Calculated properties

the H-transfer step from adsorbed CH<sub>3</sub>N(C)CH<sub>3</sub> to the Rh(111) surface, CH<sub>3</sub>N(C)CH<sub>3</sub>* → CH<sub>3</sub>N(C)CH<sub>2</sub>* + H* was studied in RPBE//rev-vdW-DF2 (remark: not checked against measurements), where its reaction energy relative to isolated adsorbed species, without coadsorbate interactions equals 0.75 eV. the reaction MoH(Cp)* → MoH* + (Cp)* on Mo(111) was studied in r2SCAN+rVV10//rev-vdW-DF2 (remark: this method puts whole depositions too far uphill), where its reaction energy relative to isolated adsorbed species, without coadsorbate interactions equals 0.36 eV. Within rev-vdW-DF2//r2SCAN+rVV10, the reaction N-H* + SiMe3(NMe2) → N-SiMe3* + HNMe2 (SiMe3(NMe2) = (dimethylamino)trimethylsilane) on SiO<sub>2</sub>(101) (α-cristobalite, NH<sub>2</sub> coverage 4.9 nm⁻²) (cell footprint 1.63 nm²) (remark: not checked against measurements; the slab has a lower form; the surface is metastable, as it has a lower form) is found to have a reaction energy to the adsorbed products, relative to the separated reactants of -0.73 eV, a net reaction energy with reactants and products at infinite separation of -0.39 eV and an energy cost of desorbing the volatile by-product of 0.34 eV. The reaction HfI4 → HfI4* (between the inhibitors) at a full inhibitor layer of bis(dimethylamino)dimethylsilane (bound by SiMe2(NMe2)2 → SiC6H17N2* + ½ H2; 1.9 per nm²) on clean (0001) surface of ruthenium (cell footprint 1.57 nm²) was studied in r2SCAN+rVV10 (remark: not checked against measurements; the inhibitors move aside, over an unknown barrier), where its reaction energy to the adsorbed products, relative to the separated reactants equals -2.79 eV.